Calculated properties

[DFT-r2SCAN] half-Heusler PtTiGe, ruthenium-on-titanium substitution, 1 in 8: lattice parameter a = 5.956 Å, ⟨d⟩ from the doped site to its 4 NNs = 2.624 Å, atomic volume change ΔΩ/Ω_0 = 0.450 %
[DFT-r2SCAN] zinc-blende CdS (space group F-43m), I substituting for S, 6.25% I: lattice parameter a = 5.947 Å, ⟨d⟩ from the doped site to its 4 NNs = 3.004 Å, atomic volume change ΔΩ/Ω_0 = 3.571 %
[DFT-r2SCAN] Fe₄CoAl intermetallic (space group P4/mmm, tetragonal): lattice parameter a = 2.944 Å, unit-cell parameter c = 8.230 Å
[DFT-r2SCAN] SrCa₂Zn₉ intermetallic (space group C2/m, monoclinic), tantalum-on-calcium substitution, 1 in 6: lattice parameter a = 9.457 Å, cell length b = 5.462 Å, unit-cell parameter c = 9.078 Å, ⟨d⟩ from the doped site to its 16 NNs = 3.133 Å, atomic volume change ΔΩ/Ω_0 = -2.913 %